Simulation summary

According to r2SCAN, PtNi₃ in I4/mmm has an E_form of -0.09 eV/atom. At the PBEsol level, YSc₅Ga₆O₁₈ in P3 shows an E_form of -2.82 eV/atom. According to r2SCAN+rVV10, ordered RbI₁.₇₅Cl₀.₂₅ in Amm2 has an E_form of -1.42 eV/atom. At the r2SCAN level, SrAuBi in F-43m shows an E_form of -0.80 eV/atom.